Within r2SCAN+D3(BJ)-ATM+SOC, the (100) surface of W2P3 in C2/m (10.4 Å film) is found to have a surface energy σ of 1.3 J/m^2.